Calculated properties

An Al-on-Zr substitution (Al_{Zr}) in ordered Zr₀.₅Ti₀.₅Se₂ (No. 10) (1 in 4) was studied in r2SCAN, where its D(E) averaged from about 0.4 eV below to about 0.4 eV above EF equals 0.209 states/eV per atom.
Ag2InAsTe4 (I-4) was studied in HSE06, where its computed largest eigenvalue gap in the neighborhood of the Fermi level equals 1.138 eV and its computed highest occupied to lowest unoccupied eigenvalue gap equals 1.138 eV.
A (110)-oriented surface of CoPd₃ (No. 123) (5.7 Å film) was studied in HSE06, where its D(E) averaged from about 0.2 eV below to about 0.2 eV above EF equals 0.248 states/eV per atom, its spin polarization P close to the Fermi level equals -24.26 % and its maximum local spin moment equals 2.544 μB.
An O-on-Cl substitution (O_{Cl}) (5-fold site) in FrCuCl₃ (No. 15) (1 in 18) was studied in r²SCAN+rVV10, where its M_tot per cell equals 5 μB and its maximum local spin moment equals 0.634 μB.
A neutral Ru vacancy (next to 4 Nb and 8 Ru) in TaNbRu5Co (P4/mmm) (32-atom cell) was studied in PBEsol, where its D(E) averaged from about 0.4 eV below to about 0.4 eV above EF equals 1.095 states/eV per atom.
Within r2SCAN, a (100)-oriented surface of Ca₂HfO₄ (No. 55) (8.5 Å film) is found to have a computed energy band gap of 2.69 eV.
Neutral antisite Ir on the Ge sublattice (Ir_{Ge}) (site 1 of 2) in SrLaIr₄Ge₄ (No. 123) (30-atom cell) was studied in vdW-DF2, where its D(E) averaged from about 0.4 eV below to about 0.4 eV above EF equals 0.397 states/eV per atom.
A Li-on-Zn substitution (Li_{Zn}) in MgZnSn (No. 36) (1 in 8) was studied in PBEsol, where its D(E) averaged from about 0.4 eV below to about 0.4 eV above EF equals 0.260 states/eV per atom.
Within PBEsol, a Cd-on-Pt substitution (Cd_{Pt}) in L12 CrPt₃ (1 in 24) is found to have a ΔE_sub of 0.40 eV.
TiTa2 (I4/mmm) was studied in r2SCAN, where its cell length a equals 3.323 Å and its c-axis lattice parameter equals 9.634 Å.
Within PET-OMat-S (machine-learned potential), neutral antisite Sr on the In sublattice (Sr_{In}) in SrMgIn₂Al (No. 119) (25-atom cell, from the pure elements) is found to have an E_form of 2.10 eV.
Within HSE06, neutral antisite Ga on the Sn sublattice (Ga_{Sn}) (4-fold site) in Sr₂Cu₄GaSn₃ (No. 115) (30-atom cell) is found to have a D(E) averaged from about 0.4 eV below to about 0.4 eV above EF of 0.361 states/eV per atom.
Zr5SSe9 (Cm) was studied in r²SCAN+rVV10 (remark: doubtful: it includes the strain energy of another functional's geometry), where its formation energy equals -1.60 eV/atom.
A (110)-oriented surface of Zr₂RuPd (No. 123) (9.1 Å film) was studied in HSE06, where its D(E) averaged from about 0.2 eV below to about 0.2 eV above EF equals 0.615 states/eV per atom.
Within HSE06, a (100)-oriented surface of ScZr₂In₃ (No. 65) (13.2 Å film) is found to have a computed energy band gap of 0.00 eV.
Within PBEsol, PbMn2O6 (P-31m) (remark: not the ground state) is found to have a lowest q = 0 optical phonon frequency ν_opt (minus sign if imaginary) of 116.1 1/cm.
A (001)-oriented surface of ordered ScTa₀.₅Nb₀.₅Ge (No. 115) (14.7 Å film) was studied in MACE-MPA-0 (machine-learned potential), where its surface formation energy equals 1.08 J m-2.
Within PBEsol, a neutral Cu vacancy (V_{Cu}) (next to 3 Bi, 2 Cu and 3 Sn) in Au₂Cu₄Sn₅Bi (No. 156) (36-atom cell) is found to have a D(E) averaged from about 0.4 eV below to about 0.4 eV above EF of 0.359 states/eV per atom.
Within AM05, a neutral Co vacancy (V_{Co}) in Mo₂Ru₃Co₃ (No. 187) (24-atom cell) is found to have a D(E) averaged from about 0.4 eV below to about 0.4 eV above EF of 1.056 states/eV per atom.
Within r²SCAN+rVV10, a (101̄0)-oriented surface of TiTaAl (No. 194) (3.9 Å film) is found to have a workfunction of 3.95 eV.
Sr substituting for Cs in Cs2InF5 (P4/mmm) (1 in 8) was studied in r2SCAN, where its computed largest eigenvalue gap in the neighborhood of the Fermi level equals 5.506 eV and its computed highest occupied to lowest unoccupied eigenvalue gap equals 0.000 eV.
Neutral antisite Mo on the Si sublattice (Mo_{Si}) (next to 10 Mo) in Mo₁₀Si₅P (No. 5) (32-atom cell) was studied in HSE06, where its D(E) averaged from about 0.4 eV below to about 0.4 eV above EF equals 0.508 states/eV per atom.
Within SevenNet-l3i5 (machine-learned potential), V5Pd (C2/m) is found to have a volume per atom of 13.8 Å³/atom.
A neutral Mo vacancy (V_{Mo}) (site 4 of 6) in ZrTaMo₁₄ (No. 65) (32-atom cell, from the pure elements) was studied in r2SCAN, where its E_form equals 3.39 eV.
Within rVV10, a sheet of V₂Se (No. 129) (3 layers) is found to have a cleavage energy of 0.57 J m-2.
Within SG4, the (11-20) surface of MgZrSe2 (P63/mmc) (9.3 Å film) is found to have a workfunction of 3.51 eV.
Within r2SCAN, a (010)-oriented surface of ZrInSb₂ (No. 38) (4.0 Å film) is found to have a surface formation energy of 0.76 J m-2.
Within r2SCAN, neutral antisite Sn on the In sublattice (Sn_{In}) in In₂SnMoO₈ (No. 65) (24-atom cell) (remark: doubtful: a missing or small moment may come from starting with too little spin, or none) is found to have a M_tot per cell of 0.001 μB and a maximum local spin moment of 0.001 μB.
Within HSE03, a neutral Sc vacancy (V_{Sc}) (next to 6 Hf and 6 Sc) in Sc₇Hf₂ (No. 162) (27-atom cell) is found to have a D(E) averaged from about 0.4 eV below to about 0.4 eV above EF of 1.311 states/eV per atom.
ZrTeSe₄ (No. 12) was studied in MACE-MPA-0+D3(BJ) (machine-learned potential), where its formation energy equals -0.66 eV/atom.
A (010)-oriented surface of Y₂RhSn (No. 11) (5.8 Å film) was studied in PBEsol, where its D(E) averaged from about 0.2 eV below to about 0.2 eV above EF equals 0.665 states/eV per atom.
Within HSE06, a P-on-O substitution (P_{O}) (3-fold site) in cotunnite HfO₂ (No. 62) (1 in 16) is found to have a computed largest eigenvalue gap in the neighborhood of the Fermi level of 1.582 eV, a computed highest occupied to lowest unoccupied eigenvalue gap of 1.582 eV, a M_tot per cell of 1 μB and a maximum local spin moment of 0.447 μB. Experiment gives HfO2 (phase not stated) a band gap of 6.0 eV (gate dielectric).